Simulation summary

MnHfP (Pnma) / LDA with spin-orbit coupling in second variation / orbital moment of the most magnetic atom in LDA: 0.064 μB